Simulation summary

C3H6BiI2NS2 (C2/c)
functional: r2SCAN shifted to the HSE06 gap with spin–orbit coupling
long-wavelength index of refraction: 2.28
clamped-ion dielectric permittivity ε(∞): 5.20
refractive index at 589 nm: 2.57
birefringence in the long-wavelength limit: 0.082
Δn at 589 nm: 0.273
direct absorption edge (α = 1 μm⁻¹): 2.65 eV

Fr2MnI5 (I4mm)
functional: r2SCAN+U+rVV10 shifted to the HSE06 gap
long-wavelength index of refraction: 2.70
clamped-ion dielectric permittivity ε(∞): 7.30
refractive index at 589 nm: 1.65
birefringence in the long-wavelength limit: 0.703
Δn at 589 nm: 0.107
direct absorption edge (α = 1 μm⁻¹): 0.76 eV

C11H4O3S2 (P21)
functional: r2SCAN+rVV10 shifted to the HSE06 gap
long-wavelength index of refraction: 2.22
clamped-ion dielectric permittivity ε(∞): 4.92
refractive index at 589 nm: 2.43
birefringence in the long-wavelength limit: 0.962
Δn at 589 nm: 1.487
direct absorption edge (α = 1 μm⁻¹): 1.78 eV

Li4CrW3O12 (P1)
functional: r2SCAN+U shifted to the HSE06 gap
long-wavelength index of refraction: 2.50
clamped-ion dielectric permittivity ε(∞): 6.23
refractive index at 589 nm: 2.28
birefringence in the long-wavelength limit: 0.237
Δn at 589 nm: 0.461
direct absorption edge (α = 1 μm⁻¹): 1.40 eV

PbV(OH)2F3 (P-1)
functional: r2SCAN+U+rVV10 shifted to the HSE06 gap
long-wavelength index of refraction: 1.76
clamped-ion dielectric permittivity ε(∞): 3.11
refractive index at 589 nm: 1.79
birefringence in the long-wavelength limit: 0.063
Δn at 589 nm: 0.072
Abbe number (νd): 42

Na3SiTe3 (P21/c)
functional: r2SCAN+rVV10 shifted to the HSE06 gap
long-wavelength index of refraction: 2.39
clamped-ion dielectric permittivity ε(∞): 5.73
refractive index at 589 nm: 2.61
birefringence in the long-wavelength limit: 0.145
Δn at 589 nm: 0.168
direct absorption edge (α = 1 μm⁻¹): 2.83 eV

C8H16CuN2O5 (Pmmn)
functional: r2SCAN+rVV10 shifted to the HSE06 gap
long-wavelength index of refraction: 1.66
clamped-ion dielectric permittivity ε(∞): 2.75
refractive index at 589 nm: 1.69
birefringence in the long-wavelength limit: 0.030
Δn at 589 nm: 0.062
Abbe number (νd): 27

Fr2AmF6 (P-3m1)
functional: r2SCAN shifted to the HSE06 gap
long-wavelength index of refraction: 1.56
clamped-ion dielectric permittivity ε(∞): 2.45
refractive index at 589 nm: 1.58
birefringence in the long-wavelength limit: 0.035
Δn at 589 nm: 0.037
Abbe number (νd): 64

MnP2O7 (P63/m)
functional: r2SCAN+U shifted to the HSE06 gap
long-wavelength index of refraction: 1.86
clamped-ion dielectric permittivity ε(∞): 3.48
refractive index at 589 nm: 1.93
birefringence in the long-wavelength limit: 0.064
Δn at 589 nm: 0.077
Abbe number (νd): 16

TlFeF4 (C2/c)
functional: r2SCAN+U shifted to the HSE06 gap
long-wavelength index of refraction: 1.77
clamped-ion dielectric permittivity ε(∞): 3.15
refractive index at 589 nm: 1.82
birefringence in the long-wavelength limit: 0.021
Δn at 589 nm: 0.025
Abbe number (νd): 24

Fr2AgBiI6 (Fm-3m)
functional: r2SCAN shifted to the HSE06 gap with spin–orbit coupling
long-wavelength index of refraction: 2.57
clamped-ion dielectric permittivity ε(∞): 6.60
refractive index at 589 nm: 4.23
direct absorption edge (α = 1 μm⁻¹): 1.87 eV
calculated absorption edge offset above Eg: 0.71 eV
direct absorption edge (α = 10 μm⁻¹): 2.03 eV

Cs3MnF5 (I4/mcm)
functional: r2SCAN+U shifted to the HSE06 gap
long-wavelength index of refraction: 1.52
clamped-ion dielectric permittivity ε(∞): 2.30
refractive index at 589 nm: 1.53
birefringence in the long-wavelength limit: 0.002
Δn at 589 nm: 0.003
Abbe number (νd): 72

CsSmHgTe3 (Cmcm)
functional: r2SCAN+rVV10 shifted to the HSE06 gap
long-wavelength index of refraction: 2.69
clamped-ion dielectric permittivity ε(∞): 7.26
refractive index at 589 nm: 3.17
birefringence in the long-wavelength limit: 0.245
Δn at 589 nm: 0.386
direct absorption edge (α = 1 μm⁻¹): 1.88 eV

Na3CrNp2N6 (C2/m)
functional: r2SCAN shifted to the HSE06 gap
long-wavelength index of refraction: 2.84
clamped-ion dielectric permittivity ε(∞): 8.05
refractive index at 589 nm: 3.44
birefringence in the long-wavelength limit: 0.827
Δn at 589 nm: 1.505
direct absorption edge (α = 1 μm⁻¹): 1.90 eV

AgSe2O5 (Pbcn)
functional: r2SCAN shifted to the HSE06 gap
long-wavelength index of refraction: 2.41
clamped-ion dielectric permittivity ε(∞): 5.83
refractive index at 589 nm: 2.39
birefringence in the long-wavelength limit: 0.197
Δn at 589 nm: 0.149
direct absorption edge (α = 1 μm⁻¹): 1.62 eV

C8H15N3O3S (P-1)
functional: r2SCAN+rVV10 shifted to the HSE06 gap
long-wavelength index of refraction: 1.69
clamped-ion dielectric permittivity ε(∞): 2.85
refractive index at 589 nm: 1.72
birefringence in the long-wavelength limit: 0.244
Δn at 589 nm: 0.271
Abbe number (νd): 32

CrSbTe3 (Pnma)
functional: r2SCAN+rVV10 shifted to the HSE06 gap
long-wavelength index of refraction: 4.19
clamped-ion dielectric permittivity ε(∞): 17.6
refractive index at 589 nm: 4.47
birefringence in the long-wavelength limit: 0.254
Δn at 589 nm: 0.677
direct absorption edge (α = 1 μm⁻¹): 1.24 eV

K2CdSb(SH)S3 (P-1)
functional: r2SCAN+rVV10 shifted to the HSE06 gap
long-wavelength index of refraction: 2.13
clamped-ion dielectric permittivity ε(∞): 4.53
refractive index at 589 nm: 2.23
birefringence in the long-wavelength limit: 0.139
Δn at 589 nm: 0.179
Abbe number (νd): 14

Cs2RbCoH6 (Fm-3m)
functional: r2SCAN shifted to the HSE06 gap
long-wavelength index of refraction: 1.78
clamped-ion dielectric permittivity ε(∞): 3.17
refractive index at 589 nm: 1.81
Abbe number (νd): 33
direct absorption edge (α = 1 μm⁻¹): 5.30 eV
calculated absorption edge offset above Eg: 1.07 eV

K2NpGeS4 (P2/m)
functional: r2SCAN+rVV10 shifted to the HSE06 gap
long-wavelength index of refraction: 2.50
clamped-ion dielectric permittivity ε(∞): 6.25
refractive index at 589 nm: 2.66
birefringence in the long-wavelength limit: 0.361
Δn at 589 nm: 0.521
direct absorption edge (α = 1 μm⁻¹): 1.76 eV

FeOsTe4 (P2/m)
functional: r2SCAN shifted to the HSE06 gap
long-wavelength index of refraction: 4.07
clamped-ion dielectric permittivity ε(∞): 16.6
refractive index at 589 nm: 5.11
birefringence in the long-wavelength limit: 0.456
Δn at 589 nm: 0.616
direct absorption edge (α = 1 μm⁻¹): 1.54 eV

KBiMgI6 (P312)
functional: r2SCAN+rVV10 shifted to the HSE06 gap
long-wavelength index of refraction: 2.19
clamped-ion dielectric permittivity ε(∞): 4.78
refractive index at 589 nm: 2.34
birefringence in the long-wavelength limit: 0.066
Δn at 589 nm: 0.092
Abbe number (νd): 9.6

LiTlNbCl6 (P-31c)
functional: r2SCAN+rVV10 shifted to the HSE06 gap
long-wavelength index of refraction: 1.97
clamped-ion dielectric permittivity ε(∞): 3.89
refractive index at 589 nm: 1.87
birefringence in the long-wavelength limit: 0.023
Δn at 589 nm: 0.151
direct absorption edge (α = 1 μm⁻¹): 1.58 eV

KPmO2 (R-3m)
functional: r2SCAN shifted to the HSE06 gap
long-wavelength index of refraction: 1.83
clamped-ion dielectric permittivity ε(∞): 3.36
refractive index at 589 nm: 1.86
birefringence in the long-wavelength limit: 0.088
Δn at 589 nm: 0.096
Abbe number (νd): 38

AgAsSeO6 (P312)
functional: r2SCAN shifted to the HSE06 gap
long-wavelength index of refraction: 2.00
clamped-ion dielectric permittivity ε(∞): 3.99
refractive index at 589 nm: 2.08
birefringence in the long-wavelength limit: 0.043
Δn at 589 nm: 0.047
direct absorption edge (α = 1 μm⁻¹): 2.82 eV

SrAlGeH (P3m1)
functional: r2SCAN shifted to the HSE06 gap
long-wavelength index of refraction: 3.33
clamped-ion dielectric permittivity ε(∞): 11.1
refractive index at 589 nm: 4.17
birefringence in the long-wavelength limit: 0.345
Δn at 589 nm: 0.561
direct absorption edge (α = 1 μm⁻¹): 1.78 eV

MgMnCm2O6 (P21/c)
functional: r2SCAN+U shifted to the HSE06 gap
long-wavelength index of refraction: 2.22
clamped-ion dielectric permittivity ε(∞): 4.94
refractive index at 589 nm: 2.29
birefringence in the long-wavelength limit: 0.021
Δn at 589 nm: 0.024
Abbe number (νd): 24

Ag2Zn(CO3)2 (C2/m)
functional: r2SCAN shifted to the HSE06 gap
long-wavelength index of refraction: 1.83
clamped-ion dielectric permittivity ε(∞): 3.36
refractive index at 589 nm: 1.86
birefringence in the long-wavelength limit: 0.194
Δn at 589 nm: 0.209
Abbe number (νd): 41

C24H18N6O2 (P-1)
functional: r2SCAN+rVV10 shifted to the HSE06 gap
long-wavelength index of refraction: 1.98
clamped-ion dielectric permittivity ε(∞): 3.93
refractive index at 589 nm: 2.17
birefringence in the long-wavelength limit: 0.751
Δn at 589 nm: 1.091
direct absorption edge (α = 1 μm⁻¹): 2.64 eV

LiSiB (F-43m)
functional: r2SCAN shifted to the HSE06 gap
long-wavelength index of refraction: 3.16
clamped-ion dielectric permittivity ε(∞): 9.97
refractive index at 589 nm: 3.41
direct absorption edge (α = 1 μm⁻¹): 3.13 eV
calculated absorption edge offset above Eg: 2.45 eV
direct absorption edge (α = 10 μm⁻¹): 3.30 eV

Rh2TeO6 (P42/mnm)
functional: r2SCAN shifted to the HSE06 gap
long-wavelength index of refraction: 2.55
clamped-ion dielectric permittivity ε(∞): 6.49
refractive index at 589 nm: 2.70
birefringence in the long-wavelength limit: 0.221
Δn at 589 nm: 0.307
direct absorption edge (α = 1 μm⁻¹): 1.81 eV

high-pressure delta-divanadium pentoxide
functional: r2SCAN shifted to the HSE06 gap
long-wavelength index of refraction: 2.72
clamped-ion dielectric permittivity ε(∞): 7.41
refractive index at 589 nm: 2.97
birefringence in the long-wavelength limit: 0.458
Δn at 589 nm: 0.671
Abbe number (νd): 7.9
observed: V2O5 (Pmmn): refractive index 2.42, electronic permittivity 4